Q: What does r²SCAN+rVV10 give for the band of the Si-O stretch of OH bonded to Si (mixed with the motion of the slab's own bonds; the lower in wavenumber of 2 such; 4 modes per cell) at the reacting site before the step O-H* + SiMe3(NMe2) → O-SiMe2(NMe2)* + CH4 on a-SiO2 with 4.1 surface OH sites per nm² (computational cell 1.5 nm² in area) (remark: such values missed their lab check in r2SCAN+rVV10; one small patch, and a learned potential made the glass)?
A: The lowest harmonic frequency in the band is 917 cm⁻¹, the harmonic wavenumber of the highest mode in the band is 998 cm⁻¹, the harmonic wavenumber ν̃ probed by a surface-normal electric field is 992 cm⁻¹ and the harmonic vibrational wavenumber for polarisation in the surface plane is 952 cm⁻¹.